DFT results

According to r2SCAN+rVV10, the reaction O-SiCl3* + N2H4 → O-SiCl2(NHNH2)* + HCl (co-reactant's ligand exchange; following O-H* + SiCl4 → O-SiCl3* + HCl; the grafted Si is bonded to one O of the surface) on (101)-oriented alpha-cristobalite SiO2 with a silanol number of 4.9 OH/nm2 (all single silanols) (1.63 nm² cell) has a length of the new Si-N bond in the product of 1.71 Å and a length of the new H-O bond in the product of 0.98 Å.